Crystal & System & Method & Remark & Isotropic hyperfine parameter a(⁶⁹Ga) [MHz] & ⁶⁹Ga anisotropic hyperfine parameter b (A∥ = a + 2b) [MHz] \\
\hline
wurtzite GaN & Fe–N complex ($\mathrm{Fe_{Ga}}$–$\mathrm{N_{i}}$), charge +1, spin 5/2, about C1 symmetry, nucleus: Ga with 4 N at 1.94 to 1.95 Å, 3.16 Å from the atom with the most spin & r²SCAN on HSE06 geometries & a state with opposed spins is lower; not HSE06's ground state; the isotropic part lacks core polarization; in a test radical the isotropic part was over 25% off the all-electron value & 6.99 & 0.95 \\